Simulation summary

When a P vacancy defect paired with a Te-on-P substitution in gallium phosphide GaP (net charge 0 e) is calculated with r²SCAN (remark: such values missed their lab check, which had only other elements; one k-point can split like atoms by about 0.3 eV), the initial-state ΔBE(Ga 2p) vs. defect-free crystal (single atom at r = 1.8 Å from defect center) is 0.52 eV, the Ga 2p ΔBE (initial state, defective minus perfect crystal, 2-atom average at 2.7 Å from the defect center) is 0.40 eV, the Ga 2p ΔBE (initial state, defective minus perfect crystal, 2-atom average at 3.3 Å from the defect center) is 0.19 eV, the P 2p ΔBE (initial state, defective minus perfect crystal, 2-atom average at 3.3 Å from the defect center) is -0.07 eV, the initial-state ΔBE(P 2p) vs. defect-free crystal (single atom at r = 3.4 Å from defect center) is -0.08 eV and the initial-state ΔBE(Ga 2p) vs. defect-free crystal (single atom at r = 3.7 Å from defect center) is 0.21 eV.

We ran r²SCAN on a F-on-O substitution paired with a Be-on-Ga substitution in beta-Ga2O3 (net charge 0, Ga and O sites with Ga–O bond lengths of 1.84–1.87 Å (×4) and 1.84–1.94 Å (×3) respectively) (remark: such values missed their lab check, which had only other elements) and found that its Ga 2p ΔBE (initial state, defective minus perfect crystal, 2-atom average at 2.8 Å from the defect center) is 0.25 eV and its Ga 2p ΔBE (initial state, defective minus perfect crystal, 2-atom average at 3.0 Å from the defect center) is -0.08 eV.